formula	space group	functional	result	experiment
Y4SnWS2	P2/m	DFT (r2SCAN)	volumetric mass density 6.300 g/cc; mean distance to the closest neighbouring atom 2.832 Å; lattice parameter a 6.490 Å; b-axis lattice constant 3.713 Å; c 8.172 Å; lattice angle β of the conventional cell 104.8 deg	-
Cr3Al4Ga4	Cm	DFT (r2SCAN)	volumetric mass density 5.961 g/cc; mean distance to the closest neighbouring atom 2.536 Å; lattice parameter a 8.947 Å; b-axis lattice constant 3.518 Å; c 9.781 Å; lattice angle β of the conventional cell 100.8 deg	-
Cs2PtF5	P4/mmm	DFT (r2SCAN)	volumetric mass density 5.198 g/cc; mean distance to the closest neighbouring atom 2.310 Å; lattice parameter a 6.334 Å; c 4.426 Å; mean bond length between the Cs site and its 10 nearest neighbours 3.160 Å	-
YScTa2O8	I-4	hybrid DFT (HSE06)	volumetric mass density 7.455 g/cc; mean distance to the closest neighbouring atom 1.944 Å; lattice parameter a 5.099 Å; c 10.69 Å; mean bond length between the Sc site and its 8 nearest neighbours 2.256 Å	-
Mo5Co	C2/m	DFT (r2SCAN)	volumetric mass density 10.01 g/cc; mean distance to the closest neighbouring atom 2.598 Å; lattice parameter a 9.126 Å; b-axis lattice constant 2.657 Å; c 8.320 Å; lattice angle β of the conventional cell 117.6 deg	-
ordered BeGe0.5Si0.5As2	P1	hybrid DFT (HSE06)	volumetric mass density 4.509 g/cc; mean distance to the closest neighbouring atom 2.273 Å; lattice parameter a 6.561 Å; b-axis lattice constant 6.562 Å; c 7.587 Å	-
La2RhCuB2N2	P-4m2	DFT (r2SCAN)	volumetric mass density 7.452 g/cc; mean distance to the closest neighbouring atom 1.916 Å; lattice parameter a 3.759 Å; c 7.790 Å; mean bond length between the Cu site and its 4 nearest neighbours 2.244 Å	-
K2CeF6	P-62m	DFT (PBEsol)	volumetric mass density 4.066 g/cc; mean distance to the closest neighbouring atom 2.347 Å; lattice parameter a 6.509 Å; c 3.698 Å; mean bond length between the Ce site and its 9 nearest neighbours 2.318 Å	a = 6.52, c = 3.71 Å (hexagonal)
Sc3TiN4	P2/c	DFT (r2SCAN)	volumetric mass density 4.559 g/cc; mean distance to the closest neighbouring atom 2.179 Å; lattice parameter a 5.432 Å; b-axis lattice constant 6.266 Å; c 5.421 Å; lattice angle β of the conventional cell 109.5 deg	-
LiTiSe2	R-3m	DFT (r2SCAN)	volumetric mass density 4.678 g/cc; mean distance to the closest neighbouring atom 2.641 Å; lattice parameter a 3.694 Å; c 19.17 Å; mean bond length between the Ti site and its 6 nearest neighbours 2.617 Å	-
HfSn2	Cmcm	DFT (r2SCAN)	volumetric mass density 10.16 g/cc; mean distance to the closest neighbouring atom 2.968 Å; lattice parameter a 4.127 Å; b-axis lattice constant 15.69 Å; c 4.198 Å; mean distance between the Sn site and its first-shell neighbors 3.007 Å	-
Ni2PdAuSn2	P4/nmm	DFT (r2SCAN)	volumetric mass density 10.95 g/cc; mean distance to the closest neighbouring atom 2.659 Å; lattice parameter a 3.972 Å; c 12.65 Å; mean bond length between the Ni site and its 12 nearest neighbours 2.724 Å	-
SbSe2	Pa-3	r²SCAN+D3(BJ)	volumetric mass density 5.944 g/cc; mean distance to the closest neighbouring atom 2.786 Å; lattice parameter a 6.787 Å; shortest distance between antimony and a neighbouring atom 2.786 Å	-
C10H10F6BrN2P	C2/m	HSE06+D3	volumetric mass density 1.793 g/cc; mean distance to the closest neighbouring atom 1.255 Å; lattice parameter a 13.14 Å; b-axis lattice constant 6.643 Å; c 8.364 Å; lattice angle β of the conventional cell 103.6 deg	-
Cu2CdGeSe2Te2	Fmm2	DFT (r2SCAN)	volumetric mass density 5.827 g/cc; mean distance to the closest neighbouring atom 2.500 Å; lattice parameter a 8.449 Å; b-axis lattice constant 8.494 Å; c 11.52 Å; mean bond length between the Ge site and its 4 nearest neighbours 2.524 Å	-
nickel(II) titanate	R3	DFT (r2SCAN)	volumetric mass density 5.084 g/cc; mean distance to the closest neighbouring atom 1.911 Å; lattice parameter a 5.037 Å; c 27.57 Å	NiTiO3 (hexagonal, R-3): density 5 g/cm³ (298 K)